DFT results

molybdenum interstitial in hydrogenated SiCN glass, 39 at.% hydrogen, charge 0, mean over cells' lowest sites by HSE06 on r2SCAN geometries (remark: not checked against measurements; the glass is a bond-switching model) => solution energy with a gas-phase Mo atom as reference -2.42 eV